Computed values

- the reaction N(CH3)2* + H2O* → HN(CH3)2* + OH* on W(110): r²SCAN+rVV10//rev-vdW-DF2 (remark: the same calculation in rev-vdW-DF2 missed its lab check) ETS − EIS, with the reactants adsorbed separately as the initial state 0.46 eV
- a-InGaO (In:Ga = 1:2), Ga atom (bonded to 4 O at 1.81 to 1.86 Å), quenched sample no. 2, free of defects: r²SCAN with semicore states (remark: such values missed their lab check; a learned potential made the glass) quadrupole interaction constant C_Q of the ⁷¹Ga nucleus 12.0 MHz
- bulk ruthenium (P63/mmc), etch reaction Ru(s) + 2 HCl(g) + 2 PMe3(g) → RuCl2(PMe3)2(g) + H2(g): RPBE//r²SCAN+rVV10 (remark: only r2SCAN+rVV10 has a lab check's verdict) energy of the overall reaction per atom removed -0.72 eV
- a-InGaO (In:Ga = 1:5), O atom (bonded to 2 In and 2 Ga at 1.97 to 2.22 Å), quenched sample no. 2, free of defects: r²SCAN (remark: such values missed their lab check; a learned potential made the glass) ¹⁷O quadrupolar coupling constant C_Q 1.77 MHz, electric-field-gradient (EFG) asymmetry η 0.78
- reaction Ni(tmeda)Cl2* + H* → Ni(tmeda)Cl* + HCl* on Ni-terminated δ-Ni2Si(100) (axes b < a < c), tmeda: tetramethylethylenediamine: optB88-vdW//rev-vdW-DF2 (remark: this method puts whole depositions too far uphill) reaction energy with each species adsorbed separately -0.14 eV
- amorphous In-Zn oxide (In:Zn = 1:5), In atom (bonded to 5 O; 3.71 Å from the defect) at an O vacancy holding two H (charge 0; as two H on metals; the missing O was bonded to 3 In; nearest metals In at 2.0 Å, In at 2.3 Å, In at 2.8 Å, Zn at 3.5 Å and Zn at 3.6 Å): LAK on r²SCAN geometries (remark: such values missed their lab check, which had only other elements; a learned potential made the glass) ¹¹⁵In quadrupole coupling C_Q (eQV_zz/h) -196 MHz
- dried a-SiO2 slab with a free OH coverage of 1.4 nm⁻² and strained Si exposed at the surface, N atom (bonded to 2 C and Hf, and to Si of the surface; one of 2 alike) of intact adsorbed HfCp(NMe2)3, adsorption density 0.69 nm⁻²: HSE06 ΔSCF on r²SCAN+rVV10 geometries (remark: its lab check passed, but had no case like this; one small patch, and a learned potential made the glass; the surface is metastable, as it has a lower form; partly dissociated, with a bond stretched by over 18%) binding energy Eb of the nitrogen 1s level with respect to the vacuum level of the surface without adsorbates (calibrated to one measured line) 404.98 eV
- interstitial H near the Al2O3/GaN(0001) interface, Al2O3 on N-face GaN(000-1), interface 2, 0.8 Å deep in the GaN, 1 N neighbours for q = +1, 3 Al for q = -1: TASK (remark: one site in one model; one charge is only metastable; the H stays a proton, with its electrons on the stack's own atoms; the same calculation in HSE06 missed its lab check) ε(+1/0) − E_VBM, GaN 4.21 eV